4H-SiC (space group P63mc), Cd on Si's site, 4H polytype, charge 0, spin 1, on the hexagonal site of Si, about Cs symmetry, nucleus: C with 4 Si at 1.88 to 1.89 Å, 2.89 Å from the atom with the most spin, mean of 2 alike | DFT-HSE06 | ¹³C Fermi contact term a 5.50 MHz | ¹³C anisotropic hyperfine parameter b (A∥ = a + 2b) 4.17 MHz | spin-up minus spin-down electron count in the atom's Voronoi cell 0.071 electrons | atomic s spin population ρ_s (PAW sphere) 0.003 electrons | spin-up minus spin-down p occupation in the atom's PAW sphere 0.044 electrons
diamond (C), Os on a lattice site (Os_C), charge -1, spin 1/2, about C3v symmetry, nucleus: C with 3 C at 1.49 to 1.52 Å and 1 Os at 1.85 Å, 1.85 Å from the atom with the most spin, mean of 3 alike | r2SCAN on HSE06 geometries (remark: in a test radical the isotropic part was over 25% off the all-electron value) | ¹³C Fermi contact term a 0.94 MHz | ¹³C anisotropic hyperfine parameter b (A∥ = a + 2b) 2.33 MHz